Computed values

formula  symmetry  case  theory  remark  result
amorphous InGaZnO_x (In/Ga/Zn molar ratio 1/3/2)  -  Zn atom (bonded to 4 O at 1.91 to 2.14 Å), defect-free, quenched sample 5  HSE06 on r²SCAN geometries  such values missed their lab check; a learned potential made the glass  quadrupole coupling C_Q of ⁶⁷Zn 30.6 MHz
corundum (Al2O3)  -  Ag_i defect  DFT (r2SCAN)  -  distance from the Ag atom to its nearest neighbour, O (charge -1) 2.20 Å
aluminum-doped wurtzite ZnO (12.5% of the cation sites) with 6.25% compensating cation vacancies  -  stress-free, one quasi-random Zn39Al6O48 cell, single domain  DFT (LDA)  the same calculation in r2SCAN+rVV10 missed its lab check  piezoelectric constant d33 13.3 pm/V; piezoelectric constant d31 -6.5 pm/V; piezoelectric constant d15 -12.8 pm/V; piezoelectric constant d33,f of a clamped film (along c) 6.75 pm/V
borosilicate glass with 4 B per 15 Si and one extra Mo atom  -  charge 0, mean over cells' lowest sites  DFT (r2SCAN)  not checked against measurements; the glass is a bond-switching model  solution energy (against bulk Mo) 5.00 eV; solution energy (against a free Mo atom) -0.62 eV
amorphous InGaZnO_x (In/Ga/Zn molar ratio 5/1/3)  -  O atom (bonded to 1 In and 3 Zn at 2.01 to 2.20 Å), defect-free, quenched sample 3  LAK on r²SCAN geometries  such values missed their lab check; a learned potential made the glass  quadrupole coupling C_Q of ¹⁷O 1.97 MHz
rearranged form of α-cristobalite SiO2(101) with NH2  -  recoil ejection of H from the surface, kick along the outward normal to the H atom, which has 1 H-N bond to the surface and is outermost, 1.63 nm² cell at 0 K, one trajectory after a recoil of 5.469 eV  r²SCAN molecular dynamics  -  gain in potential energy (at 1.81 fs) 2.25 eV; gain in potential energy (at 4.56 fs) 4.37 eV; gain in potential energy (at 10.46 fs) 4.97 eV; gain in potential energy (at 17.38 fs) 5.08 eV; gain in potential energy (at 26.19 fs) 5.08 eV
o-Hf0.75Zr0.25O2 (Pca2₁, polar) with 3.12% of O sites vacant and uncompensated  -  stress-free, one quasi-random Hf24Zr8O62 cell, single domain, axis 1 the long one and 3 along the polarization as counted from fluorite  hybrid DFT (HSE06)  not checked against measurements  piezoelectric constant e33 -1.58 C/m²; piezoelectric constant e31 -1.72 C/m²; piezoelectric constant e32 -1.44 C/m²; piezoelectric constant e15 -0.27 C/m²; piezoelectric constant e24 0.56 C/m²
SiH2(NHtBu)2 adsorbed on β-Si3N4(0001) with 6.0 NH2 and 6.0 NH per nm²  -  coverage 0.67 per nm², intact  RPBE-D3//r²SCAN+rVV10  not checked against measurements  adsorption energy (negative if bound) -0.77 eV
elementary step Si2H6_ad → 2 SiH3_ad on Mo(110) with a F precoverage of 10.7 × 10¹⁴ atoms/cm²  -  1.12 nm² cell  harmonic transition-state theory on rev-vdW-DF2  this method missed its lab check on clean surfaces' barriers; the layer rearranges into a higher form than its reference, and a lower one may exist; an adsorbed state may be short-lived; the layer has a lower arrangement that the search missed; only an estimate, as no saddle converged; further bonds break past the saddle  log10 of the backward rate constant in s⁻¹ (300 °C, per site at unit coverages) -16.8
B2 LuZn  Pm-3m  -  PBEsol + Boltzmann transport with electron-phonon scattering  the same calculation in r2SCAN missed its lab check  phonon-limited resistivity at 295 K 27.3 μΩ cm; electron mean free path at 295 K, as ρλ over the phonon-limited resistivity 3.80 nm
wurtzite GaN with Sc on 37.5% of the cation sites  -  stress-free, one quasi-random Ga30Sc18N48 cell  hybrid DFT (HSE06)  the same calculation in r2SCAN+rVV10 missed its lab check  optical permittivity perpendicular to c 5.39; optical permittivity along c 5.55
free pair of neutral helium and aluminum atoms  -  lowest electronic state found, relative to the separate atoms  scalar-relativistic CCSD(T)  not checked against measurements  interaction energy (2 Å apart) 0.489 eV; interaction energy (2.2 Å apart) 0.288 eV; interaction energy (2.4 Å apart) 0.162 eV; interaction energy (2.6 Å apart) 0.086 eV; interaction energy (2.8 Å apart) 0.042 eV
gas-phase reaction e + BCl(NH3) → NH3⁺ + BCl + 2e  -  -  B2GP-PLYP-D3(BJ)//ωB97X-D3(BJ)  not checked against measurements  thermochemical threshold energy at 0 K 10.27 eV
monoclinic HfO2  P21/c  As on O's site, on the O site with 4 Hf neighbours at a mean 2.20 Å, net spin 0 μB at charge +3 and 1 μB at charge +2, in a metastable form at charge +2  hybrid DFT (HSE06)  it has rearranged away from the named sites; one charge is never the lowest (negative U); such values missed their lab check  relaxation energy (charge +3, from the geometry of charge +2) 1.94 eV; Huang Rhys factor (charge +3, from the geometry of charge +2) 48; effective phonon energy (charge +3, along the +3/+2 configuration coordinate) 37 meV; relaxation energy (charge +2, from the geometry of charge +3) 1.50 eV; Huang Rhys factor (charge +2, from the geometry of charge +3) 53; effective phonon energy (charge +2, along the +3/+2 configuration coordinate) 24 meV
amorphous InGaZnO_x (In/Ga/Zn molar ratio 3/1/1)  -  In atom (bonded to 5 O; 3.52 Å from the defect) at an O vacancy (charge +2; the missing O was bonded to 3 In; nearest metals In at 2.6 Å, In at 2.6 Å, In at 2.7 Å, In at 3.1 Å and In at 3.5 Å)  DFT (r2SCAN)  not checked against measurements; a learned potential made the glass; without the cell's charged background, about 0.2 eV higher per unit of positive charge; with the core hole its sign may differ  initial-state In 1s binding-energy shift (relative to its element's mean in the defect-free film) 0.39 eV; initial-state In 1s binding-energy shift (relative to the same atom without the defect) 0.15 eV
cubic AlSb  -  Cr_i defect, with the pure elements as reservoirs  rev-vdW-DF2 with HSE06 band edges  a lower state may be missing; not checked against measurements  formation energy with Fermi level in mid gap 2.18 eV; most stable charge with Fermi level in mid gap 1 e
gaseous GeH3⁻  -  singlet, anion of: germyl radical  ωB97X-D3(BJ)  -  harmonic wavenumber (mode 1 of 6 in ascending order) 830 cm-1; harmonic wavenumber (mode 2 of 6 in ascending order) 906 cm-1; harmonic wavenumber (mode 3 of 6 in ascending order) 907 cm-1; harmonic wavenumber (mode 4 of 6 in ascending order) 1800 cm-1; harmonic wavenumber (mode 5 of 6 in ascending order) 1800 cm-1; harmonic wavenumber (mode 6 of 6 in ascending order) 1809 cm-1
the gas-phase dissociation PhCOOH → C7H5O2 (SMILES [O]C(=O)c1ccccc1) + H  -  parent molecule: benzoic acid  PBE0-D3(BJ)//ωB97X-D3(BJ)  not checked against measurements  bond dissociation energy at 0 K 4.43 eV
gas-phase reaction Te(CF3)2 → Te(CF3) + CF3  -  -  PBE0-D3(BJ)  -  Te-C distance to the leaving ligand in the reactant 2.179 Å; total Wiberg-Mayer bond order to the leaving ligand 0.90; relaxed force constant of the bond that breaks 200 N/m; Bader charge on the leaving ligand in the reactant -0.29 e; electronic dissociation energy to unrelaxed fragments 240 kJ/mol
amorphous InGaZnO4  -  O atom (bonded to 2 In and 1 Ga; to 3 In and 1 Ga without the defect; 1.97 Å from the defect) at interstitial H (charge -1; as a hydroxyl; nearest metals Zn at 2.4 Å, In at 2.6 Å, In at 2.6 Å, Zn at 2.8 Å and In at 3.2 Å)  HSE06 on r²SCAN geometries  such values missed their lab check; a learned potential made the glass; it may ionize in a larger cell; metals trap two of the electrons, and in HSE06 such forms are almost never as stable as charge +1; includes a lasting rearrangement of the glass  quadrupole coupling C_Q of ¹⁷O 3.26 MHz
gaseous OAc  -  name: the neutral radical of the acetato ligand  ωB97M-V without VV10//ωB97X-D3(BJ)  not checked against measurements  mean static electronic polarizability 5.93 Å³
gas-phase reaction InH2Et → InH3 + C2H4  -  -  transition-state theory on r²SCAN-D4//PBE0-D3(BJ)  not checked against measurements  log10 of the high-pressure rate constant in s⁻¹ (200 °C) -2.0; log10 of the high-pressure rate constant in s⁻¹ (300 °C) 0.5; log10 of the high-pressure rate constant in s⁻¹ (400 °C) 2.4
the gas-phase reaction Ti(tBu)(NMe2)3 → Ti(NMe2)3 + tBu  -  -  CCSD(T)//PBE0-D3(BJ)  -  bond dissociation enthalpy at 298 K 246.1 kJ/mol
As dangling bond (backed by one Al, one Ga and one In) with added OH near the interface of Al2O3 on As-terminated In0.5Ga0.5As(001)  -  0.8 Å into the In0.5Ga0.5As from interface 2, the lower As-terminated (001) face of In0.5Ga0.5As against Al2O3  DFT (r2SCAN)  one site in one model; the defect moves or rebonds away from this site; the site was built around H, so may be tight; a lower structure may be missing; the passivant doesn't stay bonded at the defect; not checked against measurements  passivation reaction energy (negative if exothermic) exchanging atoms with O2 molecules and H2 molecules (Fermi level at mid-gap of In0.5Ga0.5As) -3.06 eV; passivation reaction energy (negative if exothermic) from H2O, releasing 1/2 H2 (Fermi level at mid-gap of In0.5Ga0.5As) -0.57 eV